Simulation summary

r²SCAN predicts that the platinum rhodium tin oxide PtRhSnO₆ (P4₂nm) has a Pt 5d electron count per atom (filled states) of 7.5, a DOS-weighted average of E − E_VBM over occupied Pt 5d states of -4.27 eV, a Rh 4d electron count per atom (filled states) of 7.0, a DOS-weighted average of E − E_VBM over occupied Rh 4d states of -3.27 eV, a Sn 5s electron count per atom (filled states) of 0.6 and a DOS-weighted average of E − E_VBM over occupied Sn 5s states of -7.56 eV. r2SCAN+rVV10 gives Ra2AsCl (R-3m) an E_form of -1.90 eV atom⁻¹. r²SCAN predicts that SmNi9In2 (P4/mbm) has a mean net atomic charge of Sm from Bader analysis of 1.57 e, a mean net atomic charge of Ni from Bader analysis of -0.26 e and a mean net atomic charge of In from Bader analysis of 0.40 e. r²SCAN gives PtF₄ (platinum tetrafluoride) (P2₁2₁2₁) a distance between the nearest platinum and fluorine atoms of 1.87 angstrom. r2SCAN+U predicts that HfGeVO₆ (P4₂nm) has a stiffness coefficient c11 of 316 GPa, a stiffness coefficient c12 of 191 GPa, a stiffness coefficient c13 of 166 GPa, a stiffness coefficient c33 of 468 GPa, a stiffness coefficient c44 of 116 GPa and a stiffness coefficient c66 of 237 GPa. r²SCAN predicts that ScAuAs₂O₇ (C2) has an Au 5d electron count per atom (filled states) of 9.7, a DOS-weighted average of E − E_VBM over occupied Au 5d states of -1.26 eV, a Sc 3d electron count per atom (filled states) of 1.1, a DOS-weighted average of E − E_VBM over occupied Sc 3d states of -4.59 eV, an As 4s electron count per atom (filled states) of 0.5 and a DOS-weighted average of E − E_VBM over occupied As 4s states of -10.23 eV. r2SCAN+U gives the rubidium silver neptunium bromide RbAgNpBr₆ (P3̄1c) a distance between the nearest neptunium and bromine atoms of 2.78 angstrom, a distance between the nearest silver and bromine atoms of 2.89 angstrom and a distance between the nearest rubidium and bromine atoms of 3.44 angstrom. r2SCAN+U gives Rb₂CuC₂O₆ (C2/m) a maximum spin moment within an atomic sphere of 0.66 Bohr magnetons. r²SCAN predicts that Ru₅V₂SiB₂ (P4/mbm) has an atomic volume of 11.8 A^3/atom. r2SCAN+rVV10 predicts that ZnTe (R-3m) has an energy spacing of the two uppermost valence bands of 0.00 eV. HSE06 predicts that Ca2PtN2 (I4/mmm) has a highest Pt on-site moment magnitude within atom-centered spheres of 0.59 Bohr magnetons and a highest N on-site moment magnitude within atom-centered spheres of 0.41 Bohr magnetons. r2SCAN+rVV10 gives the cesium rubidium aluminum antimonide CsRb₂AlSb₂ (Ibam) an E_hull of 23 meV atom⁻¹, a cohesive energy of 2.51 eV atom⁻¹, a volumetric mass density of 3.80 g/cm³ and an E_form (SOC) of -0.551 eV atom⁻¹. r2SCAN+rVV10 gives WNb₂SeS₅ (Cm) an atomic volume of 19.5 A^3/atom. r2SCAN+rVV10 gives TiAt₂Br (Amm2) an average Bader volume per Ti atom of 11.1 Å3, an average Bader volume per At atom of 47.3 Å3 and an average Bader volume per Br atom of 36.6 Å3. r2SCAN+U predicts that BaCoPO₄F (P2₁2₁2₁) has a mean net atomic charge of Ba from Bader analysis of 1.71 e, a mean net atomic charge of Co from Bader analysis of 1.45 e, a mean net atomic charge of P from Bader analysis of 3.87 e, a mean net atomic charge of O from Bader analysis of -1.55 e and a mean net atomic charge of F from Bader analysis of -0.83 e. r²SCAN gives NbRh6Zn5 (Cmmm) a Nb 4d electron count per atom (filled states) of 4.0, a barycentre of the filled part of the Nb 4d band referenced to the Fermi energy of -3.54 eV, a Rh 4d electron count per atom (filled states) of 8.6, a barycentre of the filled part of the Rh 4d band referenced to the Fermi energy of -2.42 eV, a Zn 3d electron count per atom (filled states) of 10 and a barycentre of the filled part of the Zn 3d band referenced to the Fermi energy of -6.96 eV.